DFT-LDA run on trigonal IMgO6Tl in No. 149, P = 12 GPa finished: calculated minimum direct band gap = 1.288 eV
DFT-LDA run on monoclinic AsInSb2Se2Te4 in No. 6 finished: V/N = 27.6 Å3/atom